crystal & method & remark & Zr-Br bond distance to the departing ligand in the reactant complex [Å] & overall Wiberg-Mayer bond order between the leaving ligand and the rest of the complex & relaxed force constant of the bond that breaks [N/m] & Bader charge of the leaving ligand in the reactant [e] & electronic dissociation energy to unrelaxed fragments [kJ mol⁻¹] \\
\hline
gas-phase reaction ZrBr → Zr + Br & PBE0-D3(BJ) & spin-orbit coupling is treated only roughly; a ground state's spin is unsure & 2.498 & 1.08 & 174 & -0.66 & 438 \\
gas-phase reaction ZrBr(OMe)3 → Zr(OMe)3 + Br & PBE0-D3(BJ) & - & 2.550 & 0.86 & 166 & -0.68 & 476 \\